DFT results

1. SrPbTi2O6 (P4/mmm): vdW-DF-cx (remark: doubtful) effective mass of electrons 0.61 m₀
2. ScGaP2 (R-3m): PBEsol density of electronic states g(E) within roughly 0.2 eV on either side of the Fermi level 0.302 states/eV per atom, mean Fermi velocity ⟨v_F⟩ 5.119 10⁵ m/s
3. Pb2CaI6 (P3m1), +1.5% biaxial strain in the (0001) plane, other dimensions held: r2SCAN+D3(BJ) direction-averaged hole mass m_h (harmonic mean) 1.064 m₀
4. InSbI6 (R3): PET-MAD-S 1.6+D3(BJ) (machine-learned potential) softest optical mode frequency at q = 0 (negative if unstable) 43.15 1/cm